{"compound": "GeSe2 glass", "system": "one CH4 molecule, static geometry at the minimum-energy site of one simulation cell, centre 3.43 Å from the closest atom of the guest-free glass, closest contact H···Se = 2.87 Å", "method": "r2SCAN+rVV10", "remark": "a learned potential made the glass", "atoms-in-molecules (AIM) net molecular charge [e]": -0.05, "longest intramolecular bond length [angstrom]": 1.094, "maximum atomic displacement of the glass [angstrom]": 0.24, "glass-network distortion energy ΔE_dist [eV]": 0.02}
{"compound": "Na2Si2O5 glass", "system": "one N2 molecule, static geometry at the minimum-energy site of one simulation cell, centre 2.85 Å from the closest atom of the guest-free glass, closest contact N···Na = 2.45 Å", "method": "r2SCAN+rVV10", "remark": "a learned potential made the glass", "atoms-in-molecules (AIM) net molecular charge [e]": -0.05, "intramolecular bond length [angstrom]": 1.112, "maximum atomic displacement of the glass [angstrom]": 0.14, "glass-network distortion energy ΔE_dist [eV]": 0.05}
{"compound": "ZnSnO3 glass", "system": "one H2 molecule, at the TS, bottleneck of one cell, d(center–nearest atom) = 1.66 Å in the unperturbed host, guest–host d_min = 1.68 Å for H···O", "method": "r2SCAN+rVV10", "remark": "a learned potential made the glass; for the intact gas, which may also react with the glass; the gas reacts beyond the saddle; the energy may include a settling of the glass; a lower path may be missing", "atoms-in-molecules (AIM) net molecular charge [e]": 0.01, "intramolecular bond length [angstrom]": 0.768, "maximum atomic displacement of the glass [angstrom]": 0.40, "glass-network distortion energy ΔE_dist [eV]": 0.57}
{"compound": "non-crystalline SiBCN with 8 atom % H (represented by Si28B24N54C8H10)", "system": "one NO molecule, at one cell's bottleneck, in a ring of 2 Si, 5 B, 2 C and 5 N atoms, centred 1.23 Å from the nearest atom of the undisturbed glass, closest contact O to H 1.81 Å, at the transition state", "method": "r2SCAN+rVV10", "remark": "the glass is a bond-switching model; the search can miss sites where the gas takes an electron or reacts; for the intact gas, which may also react with the glass", "atoms-in-molecules (AIM) net molecular charge [e]": -0.17, "fraction of the free-molecule spin retained on the molecule": 0.94, "intramolecular bond length [angstrom]": 1.183, "maximum atomic displacement of the glass [angstrom]": 0.72, "glass-network distortion energy ΔE_dist [eV]": 0.56}
{"compound": "B-doped silica glass with B/Si = 4/15 (simulated as Si30B8O72)", "system": "one CO2 molecule, at one cell's bottleneck, in a ring of 6 Si, 1 B and 7 O atoms, centred 1.88 Å from the nearest atom of the undisturbed glass, closest contact C to O 2.43 Å, at the transition state", "method": "r2SCAN+rVV10", "remark": "the glass is a bond-switching model", "atoms-in-molecules (AIM) net molecular charge [e]": -0.04, "longest intramolecular bond length [angstrom]": 1.169, "maximum atomic displacement of the glass [angstrom]": 0.58, "glass-network distortion energy ΔE_dist [eV]": 0.59}
{"compound": "amorphous SiO2 network averaging 1/6 OH group per Si atom (model stoichiometry Si36O75H6)", "system": "one NO molecule, static geometry at the minimum-energy site of one simulation cell, centre 3.09 Å from the closest atom of the guest-free glass, closest contact N···H = 2.79 Å", "method": "r2SCAN+rVV10", "remark": "the glass is a bond-switching model; the search can miss sites where the gas takes an electron or reacts", "atoms-in-molecules (AIM) net molecular charge [e]": -0.01, "fraction of the free-molecule spin retained on the molecule": 0.99, "intramolecular bond length [angstrom]": 1.166, "maximum atomic displacement of the glass [angstrom]": 0.09, "glass-network distortion energy ΔE_dist [eV]": 0.00}
{"compound": "amorphous Hf2Si2O5N2", "system": "one H2O molecule, at one cell's lowest site, centred 2.17 Å from the nearest atom of the undisturbed glass, closest contact H to O 1.76 Å, at rest", "method": "r2SCAN+rVV10", "remark": "a learned potential made the glass; for the intact gas, which may also react with the glass", "atoms-in-molecules (AIM) net molecular charge [e]": -0.03, "longest intramolecular bond length [angstrom]": 0.990, "maximum atomic displacement of the glass [angstrom]": 0.33, "glass-network distortion energy ΔE_dist [eV]": 0.79}
{"compound": "amorphous GeS2", "system": "one H2O molecule, at one cell's lowest site, centred 2.41 Å from the nearest atom of the undisturbed glass, closest contact H to S 2.14 Å, at rest", "method": "r2SCAN+rVV10", "remark": "a learned potential made the glass; bonds of the glass change", "atoms-in-molecules (AIM) net molecular charge [e]": -0.01, "longest intramolecular bond length [angstrom]": 0.994, "maximum atomic displacement of the glass [angstrom]": 0.72, "glass-network distortion energy ΔE_dist [eV]": 0.55}
{"compound": "ZrSiO4 glass", "system": "one H2 molecule, static geometry at the minimum-energy site of one simulation cell, centre 2.55 Å from the closest atom of the guest-free glass, closest contact H···O = 2.43 Å", "method": "r2SCAN+rVV10", "remark": "a learned potential made the glass", "atoms-in-molecules (AIM) net molecular charge [e]": 0.00, "intramolecular bond length [angstrom]": 0.747, "maximum atomic displacement of the glass [angstrom]": 0.09, "glass-network distortion energy ΔE_dist [eV]": 0.01}
{"compound": "As2Se3 glass", "system": "one HF molecule, static geometry at the minimum-energy site of one simulation cell, centre 2.92 Å from the closest atom of the guest-free glass, closest contact H···Se = 2.23 Å", "method": "r2SCAN+rVV10", "remark": "a learned potential made the glass", "atoms-in-molecules (AIM) net molecular charge [e]": -0.10, "intramolecular bond length [angstrom]": 0.960, "maximum atomic displacement of the glass [angstrom]": 0.22, "glass-network distortion energy ΔE_dist [eV]": 0.03}
{"compound": "SnO2 glass", "system": "one H2O molecule, static geometry at the minimum-energy site of one simulation cell, centre 2.3 Å from the closest atom of the guest-free glass, closest contact H···O = 1.38 Å", "method": "r2SCAN+rVV10", "remark": "a learned potential made the glass; for the intact gas, which may also react with the glass", "atoms-in-molecules (AIM) net molecular charge [e]": 0.01, "longest intramolecular bond length [angstrom]": 1.076, "maximum atomic displacement of the glass [angstrom]": 0.35, "glass-network distortion energy ΔE_dist [eV]": 0.50}
{"compound": "TiO2 glass", "system": "one triplet O2 molecule, at one cell's bottleneck, in a ring of 4 Ti and 4 O atoms, centred 1.95 Å from the nearest atom of the undisturbed glass, closest contact O to Ti 2.26 Å, at the transition state", "method": "r2SCAN+rVV10", "remark": "a learned potential made the glass; bonds of the glass change; the search can miss sites where the gas takes an electron or reacts; the gas is partly an ion, which semilocal DFT favours; a lower path may be missing", "atoms-in-molecules (AIM) net molecular charge [e]": -0.33, "fraction of the free-molecule spin retained on the molecule": 0.81, "intramolecular bond length [angstrom]": 1.278, "maximum atomic displacement of the glass [angstrom]": 0.48, "glass-network distortion energy ΔE_dist [eV]": 1.39}